Mn3FeSb4 (Cmce)
functional: r²SCAN
total magnetic moment per atom: 1.72 μ_B/atom

NaCo4S5 (R-3m)
functional: r²SCAN
total magnetic moment per atom: 0.00 μ_B/atom

TlYS2 (R-3m)
functional: r²SCANh
total magnetic moment per atom: 0.00 μ_B/atom

BaCaZr2O6 (R3)
functional: r²SCAN
total magnetic moment per atom: 0.00 μ_B/atom

HfCo3B2 (R-3m)
functional: r²SCAN
total magnetic moment per atom: 0.00 μ_B/atom

double perovskite Cs2NaYCl6
functional: GGA-PBE
total magnetic moment per atom: 0.00 μ_B/atom

Ca3Bi2 (P-3m1)
functional: r²SCAN+rVV10
total magnetic moment per atom: 0.00 μ_B/atom

Sc2Rh (I4/mcm)
functional: r²SCAN
total magnetic moment per atom: 0.00 μ_B/atom

KPd2Te3 (R-3m)
functional: r²SCAN
total magnetic moment per atom: 0.00 μ_B/atom

Mn3TeI4 (R3m)
functional: r²SCAN+U+rVV10
remark: the magnetic order is undecided
total magnetic moment per atom: 0.62 μ_B/atom

Ba2Ga3Si (P6/mmm)
functional: r²SCAN
total magnetic moment per atom: 0.00 μ_B/atom

LiRh (P-6m2)
functional: GGA-PBE
total magnetic moment per atom: 0.00 μ_B/atom

TaNbCo4In2 (P4/mmm)
functional: r²SCAN
total magnetic moment per atom: 0.00 μ_B/atom

HgSbO3 (P-31m)
functional: r²SCAN+rVV10
total magnetic moment per atom: 0.00 μ_B/atom

Sr3GeO (Pnma)
functional: r²SCAN+rVV10
total magnetic moment per atom: 0.00 μ_B/atom

RbNbI3 (P63/mmc)
functional: r²SCAN+rVV10
total magnetic moment per atom: 0.00 μ_B/atom

YTaC2 (R-3m)
functional: GGA-PBE
total magnetic moment per atom: 0.00 μ_B/atom

BaRu2Rh2B4 (P-4)
functional: GGA-PBE
total magnetic moment per atom: 0.00 μ_B/atom

C3H3S2Br (Fmm2)
functional: r²SCAN+D4
total magnetic moment per atom: 0.00 μ_B/atom

NaMnB2O5 (C2/c)
functional: r²SCAN+U
total magnetic moment per atom: 0.44 μ_B/atom

RbTaO3 (R3m)
functional: r²SCANh
total magnetic moment per atom: 0.00 μ_B/atom

RaBaFeWO6 (Cccm)
functional: r²SCAN+U
total magnetic moment per atom: 0.00 μ_B/atom

Rb2HgCl2F2 (I4/mmm)
functional: r²SCAN
total magnetic moment per atom: 0.00 μ_B/atom

YbTa2Te4 (Pmm2)
functional: r²SCAN+rVV10
total magnetic moment per atom: 0.00 μ_B/atom